Simulation summary

Fe4O5 (iron oxide) (P2_1) (gap: own, wavelength: 589, thickness: 30) was studied in r2SCAN+U with independent particles and r2SCAN+U's gap, at long wavelengths, where its long-wavelength refractive index (IPA) equals 2.56 and its static birefringence Δn (IPA) equals 0.268.

Within HSEsol, MgAu2HfS4 (magnesium gold hafnium sulfide) (C2/c) is found to have a low-frequency dielectric constant of 12.3.

Within r2SCAN+DMFT at 600 K with a fixed double counting, paramagnetic, from the conductivity under 0.5 eV, Fe4CoGa intermetallic (P4/mmm) is found to have a plasma energy from the DMFT conductivity integrated up to 0.5 eV of 4.39 eV.

Within HSEsol, CsGaP (cesium gallium phosphide) (P4_2/mcm) is found to have a theoretical smallest direct gap of 1.57 eV, a mass per unit volume of 2.80 g/cm3 and an energy relative to competing phases of 165 meV/atom.